The (10-1) face of Sc<sub>5</sub>Zr<sub>2</sub>B<sub>13</sub> [Pm, no. 6] was studied in DFT (r2SCAN), where its γ<sub>surf</sub> equals 2.42 J/m².
Within DFT (r2SCAN), the (10-11) face of RhSi [P6<sub>3</sub>/mmc, no. 194] is found to have a γ<sub>surf</sub> of 1.15 J/m².